## Zr₅CoPb₃ [No. 193], Al-on-Co substitution (Al_Co), 1 in 4
r²SCAN+rVV10 results
substitution energy: -0.7 eV

## Zr₄In₂N(101) [No. 141], 8.7 Å film
LDA results
theoretical band gap: 0.0 eV

## SrTcO₃ [No. 12]
HSE06 results
theoretical band gap: 1.6 eV

## AgCuTl2Cl6 [I4/mmm], (100) surface, 6.9 Å film
r²SCAN results
mean distance to the nearest neighbour: 2.460 Å
distance between the film's outermost nuclei: 6.546 Å
shortest distance between two atoms: 2.204 Å

## ZrCo₃B₂ [No. 191], Ga-on-B substitution (Ga_B), 1 in 12
HSE06 results
substitution energy: 0.6 eV

## Ga7AlN5P3 [Pm]
HSE06 results
theoretical gap between filled and empty levels: 0.091 eV

## Rh₂CoAl(110) [No. 225], 4.2 Å film
r²SCAN results
work function: 4.8 eV

## Zr₃Ni₂Si₄ [No. 12], neutral vacancy on the Zr sublattice (V_Zr) (12-fold site), 27-atom cell, from the pure elements
PET-MAD-S 1.6 (machine-learned potential) results
formation energy: 3.8 eV

## Ba₆CaMg(100) [No. 139], 6.4 Å film
HSE06 results
remark: doubtful: it includes the strain energy of another functional's geometry
surface energy: 0.3 J/m²

## TaNb₃V₂C₃ [No. 156], neutral vacancy on the Nb sublattice (v_Nb) (site 2 of 3), 36-atom cell
r²SCAN results
mean outward shift of the defect site's first shell of neighbours: 0.050 Å
largest shift of a host atom: 0.080 Å

## ZrRu₂Sn [No. 123], neutral Ru-on-Sn antisite (Ru_Sn), 32-atom cell, from the pure elements
WC results
remark: doubtful: it includes the strain energy of another functional's geometry
formation energy: 2.2 eV

## Mg5SSe4 [Immm]
r²SCAN results
hole mass (harmonic mean over directions): 0.605 m_e

## Ba₃PtPd₄Au₄ [No. 3]
r²SCAN+rVV10 results
density of states within about 0.4 eV of the Fermi level: 0.290 states/eV per atom

## AlB₅P₅As [No. 6], neutral vacancy on the P sublattice (V_P) (site 2 of 5), 24-atom cell
r²SCAN results
remark: doubtful: the cell, or its vacuum, may be too small for this result
mean outward shift of the defect site's first shell of neighbours: 0.715 Å
largest shift of a host atom: 0.852 Å

## Sr₂ZnO₃ [No. 71], P-on-O substitution (P_O) (next to 1 Zn), 1 in 15
r²SCAN+D4 results
theoretical gap between filled and empty levels: 0.620 eV

## CN [Pnnm], Ga substituting for N, 1 in 24
HSE06 results
substitution energy: 6.3 eV

## RuNi₃Al₄ [No. 123]
r²SCAN results
lattice constant a: 2.956 Å
lattice constant c: 11.16 Å
density: 6.559 g/cm³
mean distance to the nearest neighbour: 2.502 Å
shortest distance between two atoms: 2.482 Å

## Ga₂AlPAs₂(010) [No. 44], 7.9 Å film
r²SCAN results
ionization potential: 5.5 eV

## W₃Pd [No. 223]
r²SCAN results
density of states within about 0.4 eV of the Fermi level: 0.878 states/eV per atom
shear modulus (Hill average): 97.96 GPa
Young's modulus (Hill average): 264.8 GPa
elastic constant C11: 574.9 GPa
elastic constant C12: 157.9 GPa
elastic constant C44: 55.87 GPa

## NbAu [No. 67], vanadium-on-Nb substitution, 1 in 16
r²SCAN results
lattice constant a: 3.647 Å
lattice constant b: 4.318 Å
lattice constant c: 8.906 Å
mean distance from the doped site to its 12 nearest neighbours: 2.895 Å
change in volume per atom: -0.745 %

## Ruddlesden-Popper Ba₂SnO₄ [No. 139], Sc-on-Ba substitution (Sc_Ba), 1 in 10
r²SCAN results
theoretical widest gap near the Fermi level: 2.529 eV

## Zr₃GeO₈ [No. 42], H-on-O substitution (H_O) (4-fold site), 1 in 16
HSE06 results
lattice constant a: 5.027 Å
lattice constant c: 10.43 Å
mean distance from the doped site to its nearest neighbour: 1.782 Å
change in volume per atom: 0.714 %

## HfNbZn₂ [No. 123], Ta-on-Hf substitution (Ta_Hf), 1 in 8
optB88-vdW results
density of states within about 0.4 eV of the Fermi level: 0.637 states/eV per atom

## Sr3YZn4 [P4/mmm], neutral Zn vacancy (8-fold site), 32-atom cell, from the pure elements
HSE06 results
remark: doubtful: it includes the strain energy of another functional's geometry
formation energy: 0.5 eV